Computed values

CaLaGaSn intermetallic (Amm2) was studied in r2SCAN meta-GGA, where its E_f equals -0.8 eV atom⁻¹.
Mg6Rh2Pt (P-3m1) (+2% biaxial strain in the (0001) plane) was studied in HSE06 hybrid DFT, where its calculated electronic band gap equals 0.0 eV.